Simulation summary

* Ag2CdSiS4 [Pmn21], ion: Ag, by: vacancy, directions: 1: r2SCAN (on a learned potential's structures, which DFT didn't relax again where its forces were small, with any size correction from that potential's own relaxations) migration barrier for Ag by vacancies along the easiest path 0.49 eV